Calculated properties

tetragonal ordered Cs0.5Rb0.5Cu2F6 (space group I-4m2) by r²SCAN+rVV10 -> G 25 GPa, tensile modulus 68 GPa
orthorhombic Zr3Co3GaSi2 (space group Pnma) by r²SCAN -> G 87 GPa, tensile modulus 219 GPa
orthorhombic Y4Rh7Ge6 (space group Cmmm) by r²SCAN -> G 78 GPa, tensile modulus 198 GPa
tetragonal Fe4Co4Si3 (space group I-4m2) by r²SCAN -> G 109 GPa, tensile modulus 281 GPa